compound & symmetry & functional & bulk modulus K [GPa] \\
\hline
Bi$_{4}$S$_{3}$Se$_{3}$ & C2/m & SevenNet-0+D3(BJ) (machine-learned potential) & 43 \\
InGaAsBi & R3m & PET-OMAD-S (machine-learned potential) & 44 \\
NiRuHf$_{2}$ & Fm$\bar{3}$m & GGA-PBE & 172 \\
SnSi$_{5}$GeC$_{5}$ & Pm & PET-MAD-S 1.6 (machine-learned potential) & 168 \\